We ran OFR2 on Ba2SrMgO (space group P4/mmm) (remark: doubtful: the cell and its end members may not have kept one structure) and found that its energy of mixing from Ba3MgO and Sr3MgO in the Pm-3m structure is 4.786 meV/atom.